Q: What does DFT (r2SCAN) give for CsPtSn2 [No. 63]?
A: The mean ε2 over 800–2500 nm (interband only, no Drude term) is 17.

Q: What does DFT (r2SCAN) give for Ca3LaAl8 [No. 156]?
A: The mean ε2 over 800–2500 nm (interband only, no Drude term) is 47.